Simulation summary

formula, space group, case, method, remark, quadrupolar coupling constant of ⁹¹Zr [MHz]
monoclinic ZrO2, P21/c, "interstitial F next to interstitial H, charge -1, spin 1/2, about C1 symmetry, nucleus: Zr with 7 O at 2.11 to 2.30 Å and 1 H at 2.43 Å, with the most spin", DD-PBE0 on HSE06 geometries, "not checked against measurements; this charge is never the stable one; the sign means little, as η is near 1", 15.2